Calculated properties

Compound & Symmetry & System & Functional & E$_{strained}$ − E$_{unstrained}$ [meV per atom] & Mean in-plane stress σ$_{∥}$ (positive = tensile) [GPa] \\
\hline
monoclinic Zr$_{3}$Pt$_{2}$Si$_{4}$ & C2/m & +1.5% (010) biaxial strain, out-of-plane dimension fixed & PET-OMat-S (machine-learned potential) & 7.746 & 4.726 \\
tetragonal YCr$_{2}$Si$_{2}$ & I4/mmm & -2% (001) biaxial strain & PET-OMat-S (machine-learned potential) & 4.561 & -2.387 \\